Computed values

HSE06 + SOC predicts that holes in AuGeP (C2, #5) has a highest power factor over relaxation time (with a coefficient of at least 100 microvolt per K, 300 K) of 17 ×10¹⁰ W/(m K² s). r2SCAN and r2SCAN+rVV10 predicts that pyrite-type CdSe2 has an electronic permittivity of 8.88, an ionic permittivity of 6.60, a refractive index of 2.98, a birefringence of 0.000, a reflectance below the gap of 0.248 and an electronic polarisability of 12.6 Å³ per formula unit. r2SCAN+rVV10 predicts that α-selenium dioxide has a rms displacement at 298 K (Se, c) of 0.100 Å, a rms displacement at 298 K (Se, perpendicular to c) of 0.118 Å, a rms displacement at 298 K (O, c) of 0.125 Å and a rms displacement at 298 K (O, perpendicular to c) of 0.143 Å. r2SCAN + SOC gives holes in AgBSe2 (C2/c, #15) a Seebeck coefficient at 300 K (doping 1e+18 per cm³) of 530 μV/K, a Seebeck coefficient at 300 K (doping 1e+19 per cm³) of 334 μV/K, a Seebeck coefficient at 300 K (doping 1e+20 per cm³) of 157 μV/K and a Seebeck coefficient at 300 K (doping 1e+21 per cm³) of 35 μV/K.